Simulation summary

InGaZnO4 in the amorphous phase, Ga atom (bonded to 4 O; 3.57 Å from the defect) at an O vacancy (charge 0; the missing O was bonded to 1 Ga and 2 Zn; nearest metals Ga at 1.5 Å, Zn at 1.5 Å, Zn at 2.2 Å, Ga at 3.2 Å and Ga at 3.6 Å)
functional: HSE06 on r²SCAN geometries
remark: such values missed their lab check; a learned potential made the glass
⁷¹Ga NMR quadrupolar coupling parameter C_Q: 21.9 MHz